Calculated properties

We ran GW (G0W0@PBE) on Sr2HgO2Cl2 (C2/m) and found that its calculated smallest direct gap is 5.759 eV.